First-principles data

r²SCAN on r²SCAN+rVV10 geometries run on clean (110) surface of tungsten, surface W atom (bonded to 10 W, and to S of the adsorbate; level with the adsorbate-free surface's top heavy atom; one of 4 alike) beside reacted COS (split into CO (on W) and S (on W)), coverage 0.88 per nm² (remark: other products may be lower) finished: ground-state q_Bader(W) = 0.17 e, Bader charge of W with the core hole (hole charge included) = -0.42 e, spread of initial-state W 4f7/2 binding-energy shifts over like sites (maximum minus minimum) = 0.23 eV